Computed values

the gas-phase dissociative ionization e⁻ + CuCp(OH) → Cu(OH)⁺ + Cp + 2 e⁻ was studied in PBE0-D3(BJ)//ωB97X-D3(BJ) (remark: not checked against measurements), where its thermochemical threshold energy at 0 K equals 11.33 eV.
Within detailed balance with unit sticking on rev-vdW-DF2, cyclo-CH2CH2CH2CHCH_ads at the Ru(0001) surface (remark: this method missed its lab check on binding energies) is found to have a log10 of the desorption rate constant in s⁻¹ (200 °C) of 1.3, a log10 of the desorption rate constant in s⁻¹ (300 °C) of 4.2 and a log10 of the desorption rate constant in s⁻¹ (400 °C) of 6.2.
the Langmuir–Hinshelwood reaction HCl(a) + O(a) → OH(a) + Cl(a) on the Si-terminated (011) face of PtSi (Miller indices for b < a < c) was studied in RPBE//rev-vdW-DF2 (remark: not checked against measurements; the surface itself rearranges), where its reaction energy (each species adsorbed separately) equals -2.41 eV.
the splitting of a free ZnH2 molecule into neutral ZnH and H fragments was studied in B2GP-PLYP-D3(BJ)//ωB97X-D3(BJ) (remark: not checked against measurements), where its bond dissociation energy at 0 K equals 3.26 eV.
Within PBE0-D3(BJ) on r²SCAN+rVV10 geometries, one NH3 molecule in borophosphosilicate glass (BPSG) with 3 B and 2 P atoms per 14 Si atoms (Si28B6P4O75 cell) (one cell's bottleneck, ring composition 7 Si, 1 B, 1 P, 9 O, center 2.09 Å from the nearest unperturbed host atom, shortest guest–host distance 2.24 Å (H–O)) (remark: not checked against measurements; the glass is a bond-switching model; a lower path may be missing) is found to have a barrier to permeation (highest point of the easiest path through the glass, relative to the free gas) of 0.45 eV and a barrier to diffusion (highest point of the easiest path through the glass, relative to the lowest site) of 1.52 eV.
Within HSE06 on r²SCAN+rVV10 geometries, antipolar orthorhombic (Pbca) Hf0.5Zr0.5O2 (clamped to the polar phase's (001) plane at +3% biaxial strain, in its own lowest orientation, one quasi-random Hf16Zr16O64 cell) (remark: not checked against measurements) is found to have a calculated band gap of 5.5 eV.
polar orthorhombic (space group No. 29) ZrO2 with Y on 6.25% of cation sites, compensating V_O on 1.56% and uncompensated V_O on 3.12% of O sites (fully relaxed, single Zr30Y2O61 SQS) was studied in r²SCAN+rVV10, where its mean Born effective charge of Y equals 3.86 e, its mean Born effective charge of Zr equals 5.26 e and its mean Born effective charge of O equals -2.71 e.
interstitial Cl in a non-crystalline In-Ga-Zn mixed oxide (In:Ga:Zn = 4:1:1 by moles of metal) (at a site where it rests at charge -1 as a chloride ion, with Cl bonded to Zn at 2.53 Å, In at 2.68 Å, In at 2.71 Å, In at 2.93 Å, Fermi level at the conduction band minimum, against ½Cl2) was studied in HSE06 hybrid DFT (remark: a learned potential made the glass; not checked against measurements; one site in one model), where its formation energy (charge -1) equals -0.83 eV.
Within harmonic transition-state theory on RPBE//rev-vdW-DF2, HBr(ads) → Br(ads) + H(ads) on γ-TiAl(110) (Al-terminated) is found to have a log10 of the forward rate constant in s⁻¹ (200 °C) of 11.7, a log10 of the forward rate constant in s⁻¹ (300 °C) of 11.7, a log10 of the forward rate constant in s⁻¹ (400 °C) of 11.8, a log10 of the backward rate constant in s⁻¹ (300 °C, per site at unit coverages) of -0.5 and a log10 of the reaction probability per collision from the gas (300 °C) of -2.6.
the aqueous cleavage of the Si-Ge bond of Si(GeH3)(OH)2-GeH3 (a cluster model of SiGe) by HF2⁻ (no further explicit waters, etchant at 1 mol/L, associative path) was studied in ωB97M-V/C-PCM//B3LYP-D4 (remark: this method missed its lab check; with so few waters the separated reactants lie too high, so the etchant seems too reactive), where its Gibbs energy of the reactant complex relative to the separated reactants (25 °C) equals -4.4 kJ/mol, its Gibbs energy of the first transition state relative to the separated reactants (Si-F forms, 25 °C) equals 32.4 kJ/mol, its Gibbs energy of the first intermediate relative to the separated reactants (adduct, 25 °C) equals 7.9 kJ/mol, its Gibbs energy of the second transition state relative to the separated reactants (Si-Ge breaks, 25 °C) equals 10.4 kJ/mol, its Gibbs energy of the second intermediate relative to the separated reactants (with the bond broken and a new group on the center, 25 °C) equals 0.0 kJ/mol and its Gibbs energy of the third transition state relative to the separated reactants (2 H transfers, 25 °C) equals -1.2 kJ/mol.
Cl transfer from adsorbed Al(N(CH3)2)3Cl to the Al-terminated RuAl(100) surface to leave adsorbed Al(N(CH3)2)3 was studied in rev-vdW-DF2 (remark: this method missed its lab check), where its activation barrier from the adsorbed reactant equals 0.93 eV.
An ordered monolayer of the amine C6H7N (R-NH2 → RNH2*, R = phenyl) on clean Cu(111) (5.21 molecules/nm², 2 per cell) was studied in rev-vdW-DF2 (remark: not checked against measurements), where its work function of the uncoated surface equals 5.07 eV.
The reaction TiCl4 → TiCl3* + Cl* on bare (100) face of TiN (A = 1.16 nm² per cell) was studied in r²SCAN+rVV10 (remark: a structure isn't fully relaxed), where its Ti-Cl distance at the transition state (a bond that the reaction breaks) equals 3.87 Å, its lower bound on the transition state's imaginary frequency equals 74 cm-1 and its zero-point correction to the transition-state energy (relative to the separated reactants) equals 0.02 eV.
Within PBE0-D3(BJ)/SMD//B3LYP-D4 with no outer waters, the complex formation equilibrium C3H4N2 + [Cu(C3H4N2)(H2O)5]²⁺ ⇌ [Cu(C3H4N2)2(H2O)4]²⁺ + H2O in aqueous medium (ligand, in any protonation state: pyrazole) (remark: the same calculation in ωB97M-V/SMD missed its lab check; the method's mean absolute error on like measurements is 8.8 log units) is found to have a log10 of the binding constant at 25 °C of 4.1.
Within r2SCAN meta-GGA, a vacancy of F in CaF2 [Fm-3m] (charge -1, atom: Ca with 7 F at 2.39 to 2.46 Å, 2.3 Å from the defect) (remark: leaves out electrons in basins with no nucleus) is found to have a Bader charge of Ca (ground state) of 1.54 e.
The reaction O-H* + O-Zr(NEtMe)3* → (O)2Zr(NEtMe)2* + HNEtMe (later ligand exchange; following O-H* + Zr(NEtMe)4 → O-Zr(NEtMe)3* + HNEtMe; the grafted Zr is bonded to one O and one OH of the surface) on amorphous InGaZnO4 with 6.9 OH groups per square nanometer (A = 1.16 nm² per surface cell) was studied in r²SCAN+rVV10 (remark: one patch of a glass that a learned potential made; the saddle covers only a later part of the step; the saddle may be that of another motion), where its zero-point correction to the activation barrier (from the start of the path) equals 0.02 eV.
Within HSE06 (partly with r²SCAN force constants) + T-matrix and Boltzmann transport, substitutional molybdenum (Mo_C) in cubic diamond (carbon) (q = -1, 1 unpaired spin, defect density 1e20 cm⁻³, without phonon-carrier scattering) (remark: the same calculation in r2SCAN missed its lab check on dopants that give free carriers; leaves out scattering by the defect's spin or reorientation; rough, as its electronic state depends on the k-points; the force constants are rough) is found to have a lattice thermal conductivity at 300 K (with only the defect's mass change) of 599 W/(m K) and a lattice thermal conductivity at 300 K (with only the defect's force-constant change) of 756 W/(m K).
Within r²SCAN+rVV10, BCl3 adsorbed at the bare (0001) face of β-Si3N4 (adsorbed without dissociation, 0.67/nm²) (remark: not checked against measurements; the surface is metastable, as it has a lower form; at best metastable, as a reacted form is lower in r2SCAN+rVV10) is found to have an adsorption energy (negative if bound) of -1.81 eV.
Within DD-PBE0, one F atom replacing one O atom in amorphous In-Zn oxide (In:Zn atomic ratio 1:1) (on O site, pre-defect bond distances 1.93 Å to Zn and 2.11/2.13/2.62 Å to In, EC − EF = 0, w.r.t. ½F2 and ½O2) (remark: a learned potential made the glass; not checked against measurements; one site in one model) is found to have a formation energy (charge +1) of -0.85 eV and a formation energy (charge -1) of 1.47 eV.
The etch step *AuCl2 + *Cl → AuCl3(g) (the Au is an adatom, and takes Cl from the terrace) on Au(111) + 0.9 Cl nm⁻² (terrace) (surface area of 1.16 nm² per cell) was studied in RPBE//r²SCAN+rVV10 (remark: not checked against measurements; no saddle was found), where its activation barrier equals 1.81 eV.
An O atom (bonded to 2 In and 2 Zn at 1.97 to 2.31 Å) in amorphous oxide with a metal composition of In:Ga:Zn = 4:2:3 (defect-free, melt-quenched sample 4) was studied in r2SCAN meta-GGA (remark: such values missed their lab check; a learned potential made the glass), where its quadrupole coupling C_Q of ¹⁷O equals 2.72 MHz and its field-gradient asymmetry η equals 0.42.
Within r²SCAN+rVV10, the etch step *NH + HCl(g) → Cl (on 1 Ga) + *NH-H (HCl splitting its H-Cl bond) on GaN(10-10), with one NH2 on each top Ga and one H on each top N (0.99 nm² cell) (remark: the saddle covers only a later part of the step) is found to have a change in the cell's outward dipole (at the transition state, from the surface before the step) of -0.39 e Å.
the elementary step CH3CH(CH3)NC(CH2)NCH(CH3)CH3* + * → CH3CH(CH3)NCCH2* + CH3CH(CH3)N* on Si-terminated CoSi2(111) was studied in r²SCAN+rVV10//rev-vdW-DF2 (remark: the same calculation in rev-vdW-DF2 missed its lab check), where its activation barrier from the adsorbed reactant equals 0.94 eV.
The reaction C6H6N* + H* → aniline at a full inhibitor layer of aniline (bound by aniline + OH* → C6H6N* + H2O; 4.2 per nm²) on Cu2O(100) with 5.6 bridging OH per nm² (a model of copper's native oxide) (1.43 nm² cell) was studied in rev-vdW-DF2//r²SCAN+rVV10 (remark: r2SCAN+rVV10 missed its lab check on layers' densities and losses), where its reaction energy (to the adsorbed products) equals 1.28 eV, its reaction energy (to the separated products) equals 2.89 eV and its desorption energy of the gaseous product equals 1.61 eV.